formula & space group & system & method & remark & result \\
\hline
MgSn(BO3)2 & R-3 & neutral Sn vacancy, Sn-rich & DFT-r2SCAN & - & E_f 12.44 eV \\
Zr2PtGa8 & P4/mmm & - & DFT-r2SCAN & - & Vzz(Pt) 10.0 ×10²¹ V/m²; EFG asymmetry parameter η at the Pt site 0.00 \\
Ti7Sn3O20 & Cmmm & - & r²SCAN + spin-orbit coupling & - & intrinsic σ/τ at 900 K 1.1e-05 ×10¹⁸ per Ω m s \\
tetragonal NpB4H16 & P42/nmc & - & r²SCAN+rVV10 & has imaginary modes & most imaginary phonon frequency -52 cm^-1; highest lattice vibrational frequency 2656 cm^-1 \\
tetragonal AuPt2La4 & I41/amd & - & DFT-r2SCAN & - & EFG asymmetry parameter η at the La site 0.77; Vzz(Pt) 19.6 ×10²¹ V/m²; EFG asymmetry parameter η at the Pt site 0.46 \\
monoclinic SiPN3 & P21 & - & DFT-r2SCAN & - & square root of the per-axis mean-square displacement (MSD) of Si at 0 K 0.039 Å; square root of the per-axis mean-square displacement (MSD) of P at 0 K 0.036 Å; square root of the per-axis mean-square displacement (MSD) of N at 0 K 0.051 Å \\
tetragonal HgCuCs2Cl6 & I4/mmm & - & r²SCAN+U+rVV10 & - & Vzz(Hg) -42.1 ×10²¹ V/m²; EFG asymmetry parameter η at the Hg site 0.00; Hg quadrupolar coupling constant CQ (absolute value) 394 MHz; highest Hg NQR frequency 197 MHz \\
Ni on β-Ga2O3(-201) & - & - & DFT-r2SCAN & - & interface energy per unit area 1.87 J/m^2 \\
Np(HPO3)2 & P-3m1 & - & r²SCAN+rVV10 & - & opposite-spin valence band edge below the VBM 1.62 eV; conduction band edge splitting ΔEc between spin channels 0.41 eV \\
Cd2GeAs4 (100)/hexagonal ZnS (10-10) [4H polytype] interface & - & - & r²SCAN+rVV10 with HSE06 band edges & - & hole barrier from Cd2GeAs4 into ZnS 1.39 eV; electron barrier from ZnS into Cd2GeAs4 -1.32 eV \\
Cu3Ga3Te4Se2 & C2 & neutral Ga vacancy, site 4c at 0.12 1.0 0.86, Ga-rich & r²SCAN+rVV10 & ends as Cu on Ga's site, 4.2 Å from a vacancy of Cu & E_f 1.37 eV \\
monoclinic CoBa2SbO6 & C2/m & - & r²SCAN+U & - & average volume per atom 13.8 Å3/atom \\
BaAgAuGa2 & Imm2 & 197Au Mössbauer spectrum & DFT-r2SCAN & - & quadrupole splitting (QS) at the Au site 2.28 mm/s; Vzz(Au) 21.2 ×10²¹ V/m²; EFG asymmetry parameter η at the Au site 0.27 \\
orthorhombic Pt4Ni3Fe4 & Immm & - & r²SCAN + spin-orbit coupling & - & magnetocrystalline anisotropy constant 0.94 MJ/m³; E_MCA 0.12 meV per magnetic atom; magnetocrystalline anisotropy field μ₀H_A 1.8 T; hardness parameter κ 0.82; theoretical limit of the magnetic energy product (BH)_max 345 kJ/m³ \\
orthorhombic dilithium iron tetrachloride & Cmmm & - & DFT-HSE06 & - & magnitude of the largest Fe magnetic moment within atomic spheres 3.61 μB \\
monoclinic PaNa2GeTe4 & P2/m & - & r²SCAN+rVV10 & - & E_f -0.85 eV/atom \\
rhombohedral Ca3Sr3Ba & R-3 & - & DFT-r2SCAN & - & net spin moment 0.00 μB per atom \\
cubic Ir2AgS4 & Fd-3m & - & DFT-r2SCAN & - & Vzz(Ir) -12.0 ×10²¹ V/m²; EFG asymmetry parameter η at the Ir site 0.00; Ir quadrupolar coupling constant CQ (absolute value) 237 MHz; highest Ir NQR frequency 119 MHz \\
monoclinic Ho2Si4CN6 & P21/c & vanadium replacing holmium, crystallographic site 4e at (0.16, 0.09, 0.42), synthesis conditions most favoring the defect & r²SCAN with HSE06 band edges & - & defect formation energy of the +2 charge state for EF at the valence band edge 0.07 eV \\
Y7Ir2Se2 & Imm2 & 193Ir Mössbauer spectrum & DFT-r2SCAN & - & quadrupole splitting (QS) at the Ir site 4.78 mm/s; Vzz(Ir) 27.2 ×10²¹ V/m²; EFG asymmetry parameter η at the Ir site 0.95 \\
TaN (11-20) [P-62m]/Sn (101) stack & - & - & r²SCAN+rVV10 & - & contact potential Vc 0.93 eV \\
monoclinic CoP2O7 & P21 & - & r²SCAN+U & - & electron effective mass 20.00 m_0 \\
monoclinic PdCaF5 & C2/c & - & r²SCAN shifted to the HSE06 gap & - & long-wavelength limit of the optical refractive index n∞ 1.73; n(589 nm) 1.84; V-number 6.2 \\
trigonal AuAcSbH & P3m1 & - & DFT-r2SCAN & - & Vzz(Au) -11.4 ×10²¹ V/m²; EFG asymmetry parameter η at the Au site 0.00; Au quadrupolar coupling constant CQ (absolute value) 151 MHz; highest Au NQR frequency 75.5 MHz \\
tetragonal Ir3RuLa2Ge4 & P-4m2 & - & DFT-r2SCAN & - & Vzz(Ru) 5.24 ×10²¹ V/m² \\
monoclinic tungstia & P21/c & arsenic replacing tungsten, defect formation energy minimized over growth conditions & r²SCAN with HSE06 band edges & - & defect formation energy of the +2 charge state for EF at the valence band edge 0.11 eV; defect formation energy of the 0 charge state for EF at the valence band edge 2.68 eV; defect formation energy of the -1 charge state for EF at the valence band edge 3.83 eV \\
Bi2O2Se (112)/ScAl3N4 (010) [wurtzite (11-20)] interface & - & - & r²SCAN+rVV10 with HSE06 band edges & - & electron barrier from ScAl3N4 into Bi2O2Se -3.37 eV \\
monoclinic Au2MgF8 & C2/m & - & r²SCAN+rVV10 & - & Vzz(Au) -30.3 ×10²¹ V/m²; EFG asymmetry parameter η at the Au site 0.09 \\
rhombohedral Bi3SbTe6 & R-3m & - & HSE06 + spin-orbit coupling & - & intrinsic Seebeck coefficient along the a axis at 900 K -12 uV/K \\
triclinic C18H16AuCl2N2P & P-1 & 197Au nuclear gamma resonance (NGR) spectrum & r²SCAN+rVV10 & - & quadrupole splitting (QS) at the Au site -6.07 mm/s; Vzz(Au) -57.1 ×10²¹ V/m²; EFG asymmetry parameter η at the Au site 0.13 \\
NaBa4Bi3O12 & Im-3m & holes & HSE06 + spin-orbit coupling & - & Seebeck coefficient α for a doping density of 1e+18/cm³ at 600 K 847 uV/K; Seebeck coefficient α for a doping density of 1e+19/cm³ at 600 K 648 uV/K; Seebeck coefficient α for a doping density of 1e+20/cm³ at 600 K 450 uV/K; Seebeck coefficient α for a doping density of 1e+21/cm³ at 600 K 251 uV/K \\
Mn0.5Be0.5Se & F-43m & random-alloy phase & DFT-HSE06 & - & calculated bandgap energy 3.05 eV \\